crystal, space group, system, measured, functional, remark, result
8H-Ba2CrTaO6, -, -, -, r2SCAN, -, density 7.45 g/cm³; energy above competing phases -71 meV/atom; cohesive energy 6.38 eV/atom
monoclinic CuO, C2/c, "double counting: following, kelvin: 600", -, "r²SCAN+DMFT at 600 K, paramagnetic", -, paramagnet's largest lasting local moment along one axis by DMFT 0.82 μB; largest instantaneous local moment along one axis by DMFT 0.93 μB
patronite VS4, C2/c, -, band gap = 1.0 eV (approximate), HSE06, -, theoretical least direct gap 2.63 eV
BaIrO2(110) surface, Cmcm, -, -, r2SCAN, -, adsorption energy of H by r2SCAN -0.018 eV; adsorption energy of CO by r2SCAN -1.38 eV; adsorption energy of H less that of CO by r2SCAN 1.36 eV
Nb7Ru6B8(10-10) surface, P6/m, -, -, r2SCAN, "on (10−10), with the saddle 0.85 eV below the gas", barrier to splitting gaseous H2O in r2SCAN 0.00 eV
BiMg2O2(PO4), Cmcm, -, -, "r²SCAN+U, scaled to measurement", -, energy of Mn²⁺'s emission from r2SCAN+U 1.65 eV
NbAsO4(010) surface, Pnna, -, -, r2SCAN, -, ionization potential 6.86 eV
YAlC, Cmcm, (021) surface, -, vdW-DF3-opt2, -, surface energy 1.65 J/m²
Mg3WN4, Pmn21, -, -, r²SCANh, -, net moment 0.00 μB per atom
Hf3AlO(010) surface, Cmcm, -, -, r2SCAN, -, adsorption energy of whole NH3 in r2SCAN -1.23 eV
Sr3Ge2O7, I4/mmm, -, -, r²SCAN+rVV10, -, energy of formation -2.66 eV per atom
Ba4TiP4, P-43n, -, -, "derived from HSE06, and from the study of doping limits (r²SCAN, against HSE06's band edges)", -, span between the two doping limits 1.55 eV
AgBi5Nb4O18, Cm, -, -, HSE06, -, theoretical least direct gap 3.68 eV; theoretical band gap with spin-orbit coupling 3.21 eV
ScCoPO, P4/nmm, -, -, r2SCAN, -, density 4.88 g/cm³; energy above competing phases 113 meV/atom; cohesive energy 5.74 eV/atom; states at Fermi level 0.24 per eV per atom
Cu2ZnSiTe2S2, Fmm2, -, -, r2SCAN, -, energy of formation -0.38 eV per atom
BaGa, R-3m, -, -, r2SCAN, -, energy of formation -0.48 eV per atom